The silicon–copper complex (SiZn–CuZn) in ZnO (defect charge +2, electron spin 1/2, point symmetry ~C1) was studied in DD-PBE0 on HSE06 geometries, where its total copper spin population equals 0.75 electrons, its total oxygen spin population equals 0.23 electrons, its total silicon spin population equals 0.00 electrons and its total zinc spin population equals 0.01 electrons.

Within r2SCAN on HSE06 geometries, the copper–hafnium complex (Cu$_\text{i}$–Hf$_\text{Si}$) in low quartz (SiO$_2$) (defect charge 0, electron spin 1/2, point symmetry ~C1) (remark: this charge is never the stable one) is found to have a total copper spin population of 0.44 electrons, a total hafnium spin population of 0.18 electrons, a total oxygen spin population of 0.37 electrons and a total silicon spin population of 0.01 electrons.